Calculated properties

r2SCAN+rVV10 run on SO3 in P21/c, (001) surface, ending in O over O and SO, from the bulk band edges finished: conduction band minimum below the vacuum level = 3.6 eV
r2SCAN+rVV10 run on InAlS2 in C2/m finished: formation energy relative to the convex hull = 115 meV atom⁻¹, crystal binding energy relative to isolated atoms = 4.03 eV/atom, density = 3.43 g/cc
r2SCAN+rVV10 with HSE06 band edges run on Cd3Mg2TeS4 in No. 119, vacancy on the Te sublattice, in the growth that favours it most finished: formation energy for EF in the middle of the band gap = 1.12 eV
r2SCAN with HSE06 band edges run on UPbO4 in No. 57, interstitial H atom, in the growth that favours it most finished: defect formation energy at the valence band maximum (q = +1) = -1.37 eV, defect formation energy at the valence band maximum (q = 0) = 0.38 eV
r2SCAN with HSE06 band edges run on Mo2Zn3O9 in No. 11, Mo-on-Zn antisite defect, site 2e at 0.35 0.25 0.2, in the growth that favours it most (remark: further charges may be stable) finished: formation energy for EF in the middle of the band gap = 1.67 eV
DFT-HSE06 run on TbBi2O4Br in P4/mmm, O on Br's site (remark: 4f levels left out) finished: (+1/-1) thermodynamic transition level above the valence band edge = 0.98 eV, (+1/-1) thermodynamic transition level below the conduction band edge = 1.30 eV
r2SCAN+rVV10 on a learned potential's paths run on BaIn2P2 in P21/m, Ba migration by the vacancy mechanism, charge: 2, path: the easiest finished: migration energy = 1.21 eV
DFT-HSE06 run on Mo0.238Cr0.762Si2 in P6222, random alloy finished: theoretical Eg (direct) = 1.49 eV, theoretical band gap bowing parameter = -0.09 eV
r2SCAN+rVV10 with HSE06 band edges run on zincblende MgTe, vacancy on the Mg sublattice, in the growth that favours it most finished: formation energy for EF in the middle of the band gap = 1.31 eV
DFT-HSE06 run on monoclinic ZrO2, interstitial Mg (Mg_i) diffusion, doubly positive (remark: this method missed its lab check) finished: migration energy for three-dimensional diffusion = 2.40 eV
r2SCAN+rVV10 with HSE06 band edges run on 2H-WS2, Mg-for-W substitution, in the growth that favours it most (remark: further charges may be stable) finished: defect formation energy at the valence band maximum (q = +1) = 4.23 eV, defect formation energy at the valence band maximum (q = 0) = 3.78 eV, defect formation energy at the valence band maximum (q = -1) = 4.10 eV, defect formation energy at the valence band maximum (q = -2) = 5.04 eV
r2SCAN on a learned potential's paths run on Cu3Ni in No. 221, interstitial Cu (Cu_i) diffusion, path: the easiest finished: migration energy = 0.19 eV